Calculated properties

monoclinic hafnia, complex of O-site N and Hf-site Sn (N_O–Sn_Hf), charge +1, on the O site with 3 Hf at 2.04 to 2.14 Å, atom: Hf with 6 O at 2.04 to 2.26 Å and 1 N at 2.20 Å, 2.2 Å from the defect
functional: r2SCAN meta-GGA
net Bader charge on Hf in the ground state: 2.62 e
Δq_Bader(Hf) relative to the pristine bulk: -0.03 e

otherwise H-saturated Si(001)(2×1) containing SB steps without rebonding, reaction Ge2H6(g) → GeH3* + GeH3* (dissociative adsorption) at two neighbouring atoms of a step's edge (bare Si and bare Si), 4.73 nm² surface cell
functional: r2SCAN+rVV10
ΔZPE_ads before reaction: 0.01 eV
zero-point energy correction to the reaction energy from the separated reactants to the product: 0.05 eV

Si substituting for Ru at the coincidence interface of RuAl(110) with O-terminated α-quartz SiO2(0001), substituting for Ru 2.5 Å from the interface plane, one solute atom per 1.26 nm², matched at 10:6 surface cells, rotated by 0°, SiO2 strained by 1.1% and -1%
functional: r2SCAN meta-GGA
remark: not checked against measurements; an idealized interface, with no sites tried inside the SiO2; the partner has distorted; may not be fully relaxed; the host has moments that may be an artifact; the interface was relaxed in a higher electronic state
bulk-to-segregation-site energy difference for the solute, substitutional in bulk RuAl as reference (negative = exothermic segregation): -2.93 eV

non-crystalline In–Ga–Zn oxide with [In]:[Ga]:[Zn] = 2:1:3, O atom (bonded to 1 In, 2 Ga and 1 Zn; 3.99 Å from the defect) at interstitial H (charge +1; as a hydroxyl; nearest metals Zn at 2.4 Å, In at 2.5 Å, Zn at 2.7 Å, In at 2.7 Å and Ga at 3.0 Å)
functional: LAK on r2SCAN geometries
remark: such values missed their lab check; a learned potential made the glass; includes a lasting rearrangement of the glass
C_Q (e²qQ/h) of ¹⁷O: 2.80 MHz

gaseous GeH3SiCl3
functional: ωB97X-D3(BJ)
μ: 1.50 D

surface reaction CH3CH(CH3)NC(CH)NCH(CH3)CH3_ads → CH3CH(CH3)NC(C)NCH(CH3)CH3_ads + H_ads on CoSi2(110), Co/Si termination
functional: RPBE//rev-vdW-DF2
activation energy from the adsorbed reactant: 0.43 eV

one Cd atom on a free-standing trigonal-prismatic (1H) MoSe2 monolayer with two adjacent Se top-bottom pairs missing, where the adatom comes to rest
functional: r2SCAN+rVV10
remark: this method missed its lab check
magnitude of z relative to the sheet midplane: 2.04 Å

W_5 cluster on α-cristobalite SiO2(101) (2.4 OSiMe3/nm², 2.4 OH/nm²), lowest-energy non-flat-lying structure
functional: r2SCAN+rVV10
remark: may include a change of the surface itself; an atom lies within the surface; a lower structure may have been missed
minimum W-W interatomic distance in the cluster: 2.31 Å
shortest adsorbate–H(surface) distance: 2.12 Å
overall charge state of the cluster from Bader charge analysis: 0.36 e
net Hirshfeld spin moment of the cluster: 1.6 Bohr magnetons
adhesion energy relative to the free cluster frozen in its supported geometry (positive = bound): 2.57 eV